Computed values

Task: estimate the ωB97M-V//ωB97X-D3(BJ) result for HfCl₃⁻ formation through loss of neutral O₂CH in DEA to gaseous HfCl₃(O₂CH) (remark: not checked against measurements).
Answer: thermochemical threshold energy at 0 K 4.35 eV

Q: What does harmonic transition-state theory on optB88-vdW//rev-vdW-DF2 give for the elementary step Al(C₂H₅)₂Cl* + * → Al(C₂H₅)₂* + Cl* on θ-CuAl₂(001) with Al termination (remark: the same calculation in rev-vdW-DF2 missed its lab check on barriers)?
A: The log10 of the forward rate constant in s⁻¹ (200 °C) is 8.9, the log10 of the forward rate constant in s⁻¹ (300 °C) is 9.5, the log10 of the forward rate constant in s⁻¹ (400 °C) is 9.9, the log10 of the backward rate constant in s⁻¹ (300 °C, per site at unit coverages) is 12.9 and the log10 of the reaction probability per collision from the gas (300 °C) is 0.0.